Calculated properties

We ran Tersoff (force field) on Si7Ge9 in P3m1 (+2.4% uniaxial strain along [0001]) and found that its energy relative to the unstrained cell is 6.065 meV/atom and its uniaxial stress, positive in tension is 3.751 GPa.

We ran modified Tersoff (force field) on lonsdaleite Si (-1% uniaxial deformation along [0001]) and found that its energy relative to the unstrained cell is 1.152 meV/atom and its uniaxial stress, positive in tension is -1.845 GPa.